First-principles data

At the HSE06 level, Ru₂PtAl₃ in Cmmm, #65 shows an electronic density of states near the Fermi level (within about 0.2 eV) of 0.159 states/eV per atom.

According to HSE06, the (0001) surface of Ta3W in R-3m (4.7 Å film) has an electronic density of states near the Fermi level (within about 0.2 eV) of 0.868 states/eV per atom.

At the HSEsol level, Ru₂CoNi₂Al₅ in P4mm, #99 shows an electronic density of states near the Fermi level (within about 0.2 eV) of 0.233 states/eV per atom.

At the HSE06 level, Ti₃Ir₂NiIn₂Al(0 1 0) in Amm2, #38 (19.0 Å thick film) shows an electronic density of states near the Fermi level (within about 0.2 eV) of 0.335 states/eV per atom.

At the LDA level, BaAgF₆(0 1 0) in C2/m, #12 (3.8 Å thick film) shows an electronic density of states near the Fermi level (within about 0.2 eV) of 0.249 states/eV per atom.

According to r²SCAN, NiAu₂(1 1 0) in I4/mmm, #139 (8.0 Å thick film) (remark: doubtful) has an electronic density of states near the Fermi level (within about 0.2 eV) of 1.197 states/eV per atom.

At the LDA level, hP6-tungsten diboride(101̄0) (7.6 Å thick film) shows an electronic density of states near the Fermi level (within about 0.2 eV) of 0.296 states/eV per atom.

According to r²SCAN+SOC, Sc4ZrPd5 in P4/mmm has an electronic density of states near the Fermi level (within about 0.2 eV) of 0.735 states/eV per atom.

According to PBEsol, CoNiCuAl(1 1 0) in F4̄3m, #216 (6.0 Å thick film) has an electronic density of states near the Fermi level (within about 0.2 eV) of 0.998 states/eV per atom, a spin polarisation of the electronic states near the Fermi level of -47.96 % and a maximum spin magnetic moment on a single atom of 1.075 μB.

At the r²SCAN+SOC level, SrCa₂Pd₂(1 0 0) in P4/mbm, #127 (11.8 Å thick film) (remark: doubtful) shows an electronic density of states near the Fermi level (within about 0.2 eV) of 0.361 states/eV per atom.

According to AM05, PtCuZn₃(0 0 1) in C2/c, #15 (4.3 Å thick film) (remark: doubtful) has an electronic density of states near the Fermi level (within about 0.2 eV) of 0.353 states/eV per atom.

At the r²SCAN+SOC level, the (010) surface of TaPd6Cu5 in Cmmm (17.6 Å film) shows an electronic density of states near the Fermi level (within about 0.2 eV) of 0.307 states/eV per atom.